First-principles data

We ran CCSD(T)//ωB97X-D3(BJ) on the process e⁻ + Si(SiH₃)Cl₂ → SiCl₂ + SiH₃⁻ (dissociative attachment, gas phase) (remark: not checked against measurements) and found that its thermodynamic energy threshold E_thr at 0 K is 0.12 eV.
When TaOI₂ → TaOI + I (gas phase) is calculated with r2SCAN-D4//ωB97X-D3(BJ) (remark: not checked against measurements; includes a large, rough spin-orbit shift; a ground state's spin is unsure), the bond strength (BDE, 0 K) is 3.82 eV.
When the gas-phase reaction InH2(NMe2) → InH2 + NMe2 is calculated with CCSD(T)//PBE0-D3(BJ) (remark: not checked against measurements), the ΔH_diss(298 K) of the bond is 274.9 kJ/mol.
We ran rev-vdW-DF2 on the band of the wag of SH2 bonded to Zn (mixed with the bend of SH bonded to Zn; rock of SH2 bonded to Zn; the higher in wavenumber of 2 such; one mode per cell) on mixed adlayer of H₂S, SH and H on sphalerite-structure ZnS(110), formed by adsorbing one molecule per top-layer Zn and dissociating a third of the molecules (1.2 nm² surface cell) and found that its harmonic frequency is 616 cm^-1.
When the decomposition of adsorbed Mo(HF)NF₂ to adsorbed MoNF₂ and HF over the Mo/N-terminated (001) surface of β-Mo₂N is calculated with RPBE//rev-vdW-DF2, the activation energy from the adsorbed reactant is 0.15 eV.
We ran DFT-PBEsol on the [001]-oriented step edge on the (110) face of RuAl in Pm3̄m, cubic (unreconstructed single-layer step, vicinal (320) surface, terrace width 10.5 Å, most stable edge termination in PBEsol at mid-range chemical potentials, lowest-coordinated atom 8-fold Al, excess of 0.5 Al atoms per period relative to bulk plus terraces, for the 11-fold coordinated Al atom (cutoff 3.09 Å)) and found that its outward relaxation perpendicular to the vicinal surface relative to the bulk-terminated position is -0.01 angstrom and its mean bond-length relaxation (d − d_bulk)/d_bulk is 0.0 %.
When an ordered monolayer of the aminosilane C10H17NSi (O-H* + R-SiMe2(NMe2) → O-SiMe2R* + HNMe2, R = phenyl) on hydroxylated α-Al2O3(0001), with 15.3 bridging OH per nm² (2.04 molecules per nm², 2 per cell) is calculated with rev-vdW-DF2 (remark: not checked against measurements), the monolayer formation energy per molecule from the uncoated substrate and the vapor (negative values favorable) is -0.69 eV and the SAM formation energy per area vs the unfunctionalized surface and gas-phase precursor (favorable when negative) is -1.4 eV/nm².
When the gas-phase dissociation AlMe2(OPh) → AlMe2 + OPh is calculated with ωB97M-V//ωB97X-D3(BJ) (remark: not checked against measurements), the bond strength (BDE, 0 K) is 4.44 eV.